First-principles data

* Sr2PtIn6 [P-3m1, #164], (10-10) slab, 5.7 Å thick film: HSE06 (remark: doubtful) density of states within about 0.2 eV of the Fermi level 0.372 states/eV per atom
* HfCrN [P4/nmm], Ni substituting for Cr, 1 in 8: PBEsol (remark: doubtful) density of states within about 0.4 eV of the Fermi level 0.496 states/eV per atom, spin polarisation near the Fermi level -7.14 %, net spin moment of the cell 1.717 μB, largest spin moment on one atom 0.722 μB
* TiIr5 [Cmmm, #65]: rev-vdW-DF2 (remark: doubtful: it includes the strain energy of another functional's geometry) energy of formation -0.46 eV per atom
* Sr2MnSi2O7 melilite, V_Si (q = 0) center, 48-atom supercell, referenced to the pure elements: r2SCAN defect formation energy 9.90 eV
* NbCo2Cu [Fm-3m, #225]: PBEsol density of states within about 0.4 eV of the Fermi level 0.597 states/eV per atom
* K2PdH6 [Fm-3m, #225]: WC shear modulus (Hill average) 9.03 GPa, Young's modulus (Hill average) 22.91 GPa, elastic constant C11 28.29 GPa, elastic constant C12 10.65 GPa, elastic constant C44 9.17 GPa, Poisson's ratio (Hill average) 0.269
* Nb2Sn [I4/mmm, #139], (001) slab, 9.1 Å thick film: HISS (remark: doubtful: it includes the strain energy of another functional's geometry) surface energy 3.37 J/m²
* Ba2SrGa [P4/mmm, #123], (110) slab, 14.5 Å thick film: r2SCAN surface energy 0.41 J/m²
* NiGe4 [P4/nbm, #125], (101) slab, 7.6 Å thick film: HSE06 (remark: doubtful) density of states within about 0.2 eV of the Fermi level 0.225 states/eV per atom
* NbVMo6 [P4/mmm, #123]: WC density of states within about 0.4 eV of the Fermi level 0.561 states/eV per atom
* rock-salt NpSe, (110) slab, 6.0 Å thick film: HSE06 density of states within about 0.2 eV of the Fermi level 0.533 states/eV per atom, spin polarisation near the Fermi level 53.85 %, largest spin moment on one atom 3.767 μB
* Mg2SiO4 [Fddd, #70], (001) slab, 13.5 Å thick film: PBEsol surface energy 1.16 J/m²
* TiRhPtZn [I-4m2], (100) surface, 4.0 Å film: r2SCAN mean distance to the nearest neighbour 2.557 Å, distance between the film's outermost nuclei 2.484 Å, shortest distance between two atoms 2.495 Å
* orthorhombic MnNiGe [Pnma]: PBEsol density of states within about 0.4 eV of the Fermi level 0.515 states/eV per atom, spin polarisation near the Fermi level -40.32 %, largest spin moment on one atom 2.878 μB
* K2SCl6 [C2/m, #12], (001) slab, 11.1 Å thick film: LDA ionization potential 6.66 eV
* BaPt2CuGa4 [R-3m, #166], O_i (q = 0) center, 32-atom simulation cell: r2SCAN largest shift of a host atom 0.188 Å
* MgIn2Bi [P4/mmm, #123], Cd_In center, substitution level 1/16: r2SCAN lattice constant a 4.408 Å, lattice constant c 5.489 Å, mean distance from the doped site to its 12 nearest neighbours 3.334 Å, change in volume per atom -0.414 %
* Fe2Co2Al7 [C2/m, #12], (100) slab, 8.9 Å thick film: MVS (remark: doubtful) spin polarisation near the Fermi level -47.72 %
* ZrTi5 [P-62m, #189], (10-10) slab, 8.9 Å thick film: EAM (force field) surface energy 1.49 J/m²
* Ag7Cu [I4/mmm, #139], O_i (q = 0) center, 32-atom simulation cell: HSE06 density of states within about 0.4 eV of the Fermi level 0.228 states/eV per atom
* Ca2Zn2SiGe [P-6m2, #187], (11-20) slab, 8.4 Å thick film: PBEsol electron affinity 3.45 eV
* LaYCo2 [Amm2, #38]: PBEsol (remark: without LO-TO splitting) top optical phonon 218 cm⁻¹
* Y3IrCu2Al3 [P-62m, #189]: SevenNet-0 (machine-learned potential) bulk modulus 88 GPa
* YScCS [R3m, #160]: r2SCAN+rVV10 computed gap between filled and empty levels 0.000 eV
* PuH3 [P-3m1, #164], Hf_Pu center, substitution level 1/12: PBEsol lattice constant a 3.621 Å, lattice constant c 6.473 Å, mean distance from the doped site to its 11 nearest neighbours 2.116 Å, change in volume per atom -2.729 %
* CaY2Au2AgIn3 [Imm2, #44]: PBEsol energy of formation -0.69 eV per atom
* CoPt5Ni4 [P4/mmm, #123], (110) slab, 7.6 Å thick film: EAM (force field) surface energy 2.50 J/m²
* Pb4Se3Te [I4/mmm]: HSE06 computed widest gap near the Fermi level 0.621 eV, computed gap between filled and empty levels 0.621 eV
* WCrMn4 [F-43m, #216], Ni_Cr center, substitution level 1/4: r2SCAN substitution energy -0.38 eV
* La4Ni3O8 [I4/mmm, #139]: PBEsol+DMFT largest lasting moment of a d shell in the paramagnet 0.479 μB, largest instantaneous moment of a d shell 1.056 μB
* Na3CoO2 [P42/mnm]: HSE06 lattice constant a 9.363 Å, lattice constant c 4.624 Å
* Ni5CuAl4 [P4/mmm, #123], (110) slab, 8.1 Å thick film: r2SCAN surface energy 1.79 J/m²